DFT results

Er$_2$TeS$_2$ [Immm, No. 71] | HSE06 (remark: 4f levels left out) | computed E$_g$ (direct) 2.83 eV | computed E$_g$^SOC 2.35 eV
Sr$_3$Al$_2$N$_4$ [Pnna, No. 52] | HSE06 | computed E$_g$ (direct) 3.12 eV | computed E$_g$^SOC 3.05 eV